| Compound | Space group | Theory | Static k value |
|---|---|---|---|
| Lu2CuS2O14Te2 | P-1 | r2SCAN and HSE06 | 8.8 |
| Ag2Sr2TeSeF2 | P4mm | r2SCAN | 14.2 |